{"compound": "monoclinic GeN8Si2Sn3", "space_group": "Pm", "system": "+1.5% biaxial strain in the (100) plane", "method": "PBE", "longest distance from Sn to its first shell of neighbours [Å]": 2.150, "strain normal to the (100) plane [%]": -1.405}
{"compound": "orthorhombic AgCu3Ni2Sn2 intermetallic", "space_group": "Amm2", "system": "+3% biaxial strain in the (010) plane", "method": "PBE", "longest distance from Sn to its first shell of neighbours [Å]": 2.937, "strain normal to the (010) plane [%]": -2.988}
{"compound": "orthorhombic FeSn2 intermetallic", "space_group": "Fmmm", "system": "+2% uniaxial strain along [001]", "method": "PBE", "longest distance from Sn to its first shell of neighbours [Å]": 3.467, "mean transverse strain [%]": -0.374}
{"compound": "SnSi3O8", "space_group": "P2/m", "system": "+0.75% uniaxial strain along [001]", "method": "PBEsol", "longest distance from Sn to its first shell of neighbours [Å]": 2.084, "mean transverse strain [%]": -0.251}
{"compound": "monoclinic lanthanum manganese tin oxide La2MnSnO6", "space_group": "C2/m", "system": "+2% uniaxial strain along [100]", "method": "PBEsol", "longest distance from Sn to its first shell of neighbours [Å]": 2.088, "mean transverse strain [%]": -0.566}
{"compound": "Sn2GeSi", "space_group": "C2/m", "system": "+4.5% biaxial strain in the (100) plane", "method": "PBE", "longest distance from Sn to its first shell of neighbours [Å]": 2.958, "strain normal to the (100) plane [%]": -1.764}
{"compound": "monoclinic Ge2Se3Sn", "space_group": "C2/m", "system": "+1.5% biaxial strain in the (010) plane", "method": "PBE", "longest distance from Sn to its first shell of neighbours [Å]": 3.154, "strain normal to the (010) plane [%]": -0.750}
{"compound": "SnGeTe4", "space_group": "Cmc21", "method": "rev-vdW-DF2", "longest distance from Sn to its first shell of neighbours [Å]": 3.078}
{"compound": "SnGe9", "space_group": "Imm2", "system": "at 6 GPa", "method": "PBEsol", "longest distance from Sn to its first shell of neighbours [Å]": 2.565, "change in volume [%]": -7.480}
{"compound": "monoclinic CGe3Si3Sn", "space_group": "Cm", "system": "+1% uniaxial strain along [100]", "method": "PBEsol", "longest distance from Sn to its first shell of neighbours [Å]": 2.257, "mean transverse strain [%]": -0.230}
{"compound": "SnSi3", "space_group": "Fmm2", "system": "+0.75% biaxial strain in the (010) plane", "method": "PBEsol", "longest distance from Sn to its first shell of neighbours [Å]": 2.624, "strain normal to the (010) plane [%]": -0.691}
{"compound": "SnSiO4", "space_group": "Cmmm", "method": "PBE", "longest distance from Sn to its first shell of neighbours [Å]": 2.103}
{"compound": "SnGeSi6", "space_group": "Amm2", "method": "r2SCAN", "longest distance from Sn to its first shell of neighbours [Å]": 2.537}
{"compound": "orthorhombic strontium ruthenium tin oxide Sr3Ru2SnO9", "space_group": "Cmmm", "method": "PBE", "longest distance from Sn to its first shell of neighbours [Å]": 2.054}
{"compound": "orthorhombic Au3Cu3Sn2 intermetallic", "space_group": "Amm2", "system": "+4.5% uniaxial strain along [100]", "method": "PBEsol", "longest distance from Sn to its first shell of neighbours [Å]": 3.006, "mean transverse strain [%]": -2.180}
{"compound": "monoclinic silver tin phosphide Ag3SnP7", "space_group": "P2_1/m", "system": "+2% biaxial strain in the (001) plane", "method": "r2SCAN", "longest distance from Sn to its first shell of neighbours [Å]": 2.880, "strain normal to the (001) plane [%]": -0.842}
{"compound": "TiSnS4", "space_group": "Imma", "method": "PBE", "longest distance from Sn to its first shell of neighbours [Å]": 2.635}
{"compound": "orthorhombic LuGaSn intermetallic", "space_group": "Imma", "method": "PBE", "longest distance from Sn to its first shell of neighbours [Å]": 3.538}
{"compound": "orthorhombic Au3PdCu4Sn4 intermetallic", "space_group": "Amm2", "system": "-1.5% uniaxial strain along [100]", "method": "PBEsol", "longest distance from Sn to its first shell of neighbours [Å]": 2.910, "mean transverse strain [%]": 0.434}
{"compound": "monoclinic O6Si2Sn", "space_group": "C2", "system": "-1% uniaxial strain along [100]", "method": "PBE", "longest distance from Sn to its first shell of neighbours [Å]": 1.953, "mean transverse strain [%]": 0.253}
{"compound": "triclinic O6SeSn3", "space_group": "P-1", "system": "+0.8% biaxial strain in the (001) plane", "method": "rev-vdW-DF2", "longest distance from Sn to its first shell of neighbours [Å]": 2.820, "strain normal to the (001) plane [%]": -0.886}
{"compound": "orthorhombic tin germanide SnGe7", "space_group": "Pmm2", "system": "-0.8% biaxial strain in the (001) plane", "method": "PBE", "longest distance from Sn to its first shell of neighbours [Å]": 2.779, "strain normal to the (001) plane [%]": 0.378}
{"compound": "monoclinic tin platinum telluride SnPtTe4", "space_group": "P2/m", "system": "-1% biaxial strain in the (010) plane", "method": "rev-vdW-DF2", "longest distance from Sn to its first shell of neighbours [Å]": 3.010, "strain normal to the (010) plane [%]": 0.656}
{"compound": "Ni3Cu3Sn2", "space_group": "Amm2", "system": "-3% biaxial strain in the (001) plane", "method": "PBE", "longest distance from Sn to its first shell of neighbours [Å]": 2.812, "strain normal to the (001) plane [%]": 3.838}
{"compound": "orthorhombic SSe2Sn4Te", "space_group": "Pmm2", "system": "-1% biaxial strain in the (001) plane", "method": "PBEsol", "longest distance from Sn to its first shell of neighbours [Å]": 3.201, "strain normal to the (001) plane [%]": 0.738}
{"compound": "orthorhombic Ge2Si3Sn", "space_group": "Imm2", "system": "+1.2% biaxial strain in the (001) plane", "method": "r2SCAN", "longest distance from Sn to its first shell of neighbours [Å]": 2.600, "strain normal to the (001) plane [%]": -0.895}
{"compound": "orthorhombic BiCdSbSn", "space_group": "Pmm2", "system": "-2% biaxial strain in the (100) plane", "method": "rev-vdW-DF2", "longest distance from Sn to its first shell of neighbours [Å]": 3.605, "strain normal to the (100) plane [%]": 2.565}
{"compound": "Si4Ge3Sn", "space_group": "Pm", "system": "+1.5% biaxial strain in the (100) plane", "method": "PBE", "longest distance from Sn to its first shell of neighbours [Å]": 2.650, "strain normal to the (100) plane [%]": -0.416}
{"compound": "monoclinic GeSi8Sn3", "space_group": "Cm", "system": "+1% uniaxial strain along [010]", "method": "PBEsol", "longest distance from Sn to its first shell of neighbours [Å]": 2.617, "mean transverse strain [%]": -0.237}
{"compound": "Sn4Ge3", "space_group": "C2/m", "system": "+2.4% biaxial strain in the (010) plane", "method": "PBE", "longest distance from Sn to its first shell of neighbours [Å]": 3.837, "strain normal to the (010) plane [%]": -4.117}
{"compound": "K4SnO4", "space_group": "P-1", "system": "-1% biaxial strain in the (001) plane", "method": "PBEsol", "longest distance from Sn to its first shell of neighbours [Å]": 1.990, "strain normal to the (001) plane [%]": 1.067}
{"compound": "monoclinic S5Se3Sn4", "space_group": "Cm", "system": "+1.6% uniaxial strain along [100]", "method": "PBEsol", "longest distance from Sn to its first shell of neighbours [Å]": 2.711, "mean transverse strain [%]": -0.362}